Computed values

When orthorhombic inverse perovskite Sr3SiO (shear strain of +2.25% between the [010] and [001] directions) is calculated with PET-OMAD-S (machine-learned potential), the E_strain is 1.479 meV per atom and the σ_shear is 0.806 GPa.